Simulation summary

monoclinic La6Ir3Ge (P2_1/m) was studied in r2SCAN meta-GGA, where its mean Bader charge (La) equals 1.30 e, its mean Bader charge (Ir) equals -1.99 e and its mean Bader charge (Ge) equals -1.80 e.